Simulation summary

DFT-PBEsol predicts that Cd2SnSiAs4 (space group I-4) has an arithmetic mean of the Voigt and Reuss shear moduli of 27.50 GPa, an isotropic Young's modulus in the Voigt–Reuss–Hill (VRH) scheme of 71.62 GPa, an elastic stiffness constant C11 of 86.67 GPa, an elastic stiffness constant C12 of 47.26 GPa, an elastic stiffness constant C13 of 48.97 GPa and an elastic stiffness constant C33 of 79.52 GPa. mBEEF predicts that tetragonal AuIn4AlTe8 (gold indium aluminum telluride) (space group P-42m, no. 111) (remark: doubtful) has a directionally averaged hole effective mass (harmonic mean) of 0.804 m_0. rev-vdW-DF2 predicts that monoclinic gold(I) bromide (space group C2/m, no. 12) (on the lattice of AuI) (remark: without LO-TO splitting) has an ω_max(Γ) of 201 1/cm. PET-OMat-S (machine-learned potential) gives tetragonal intermetallic Y4ZrAl5 (space group P4/mmm, no. 123) a softest optical mode frequency at q = 0 (negative if unstable) of 66.35 1/cm. DFT-r2SCAN predicts that trigonal InGa4AlSb6 (indium gallium aluminum antimonide) (space group P3m1, no. 156) has a lattice parameter along the a axis of 4.392 Å, a lattice constant c of 21.53 Å, a mass density of 5.316 g/cc, an avg. NN distance rNN of 2.669 Å, a shortest Sb nearest-neighbour distance of 2.646 Å and a maximum distance from Sb to its first-shell neighbors of 2.825 Å. DFT-r2SCAN gives TaNbP2O10 (space group Amm2) a softest optical mode frequency at q = 0 (negative if unstable) of 29.17 1/cm, a direction-averaged optical dielectric constant of 3.502 and a polarization-averaged long-wavelength refractive index of 1.871. CHGNet 0.3.0 (machine-learned potential) gives monoclinic Cu2SiS3 (+3% biaxial strain in the (001) plane, other dimensions held) a strain energy of 12.46 meV atom⁻¹ and a mean biaxial stress (tension positive) of 3.323 GPa. PBEsol+DMFT gives β-Ti3Au a largest lasting magnetic moment of any d shell in the paramagnetic regime of 0.208 μ_B, a max. instantaneous d moment of 1.666 μ_B and a ratio of the quasiparticle effective mass to the band mass of 1.228. WC predicts that rhombohedral TaNbV2C3 (tantalum niobium vanadium carbide) (space group R3m, no. 160) has a density of states N(E) averaged over approximately EF ± 0.2 eV of 0.526 states/eV per atom. PET-OMat-S (machine-learned potential) predicts that HfAl2 (space group P6/mmm) has a softest optical mode frequency at q = 0 (negative if unstable) of 145.4 1/cm. r²SCAN+SOC predicts that orthorhombic Pr2Fe3CuB4 (praseodymium iron copper boride) (space group C222, no. 21) has a net magnetic moment μ of 0.5 μ_B/atom. DFT-PBEsol predicts that cubic intermetallic CoW (space group Pm-3m, no. 221) (remark: not the ground state; doubtful) has an average vF of 2.819 10⁵ m/s.